{"formula": "3C-SiC", "sg": "F-43m", "case": "Zr on C's site, neutral, Zr relaxed off the site, like an interstitial beside a vacancy", "xc": "r2SCAN + T-matrix and Boltzmann transport", "remark": "this method missed its lab check; may not be converged in the phonon mesh", "lattice thermal conductivity at 300 K (1e17 defects/cm³) [W/(m K)]": 501, "lattice thermal conductivity at 300 K (1e18 defects/cm³) [W/(m K)]": 470, "lattice thermal conductivity at 300 K (1e19 defects/cm³) [W/(m K)]": 337, "lattice thermal conductivity at 300 K (1e20 defects/cm³) [W/(m K)]": 143}